- elementary step *Al(CH3)3Cl + *RuCl3 → *Al(CH3)2Cl + *Ru(CH3)Cl3 on the Ru(0001) surface: rev-vdW-DF2 (remark: this method puts whole depositions too far uphill; a bond is so stretched that an adsorbate may be little more than its pieces) ΔE_rxn (species adsorbed separately) 0.07 eV
- MoCl2* dissociation to MoCl* + Cl* at the (111) surface of molybdenum: RPBE//rev-vdW-DF2 (remark: this method puts whole depositions too far uphill) ΔE_rxn (species adsorbed separately) 0.03 eV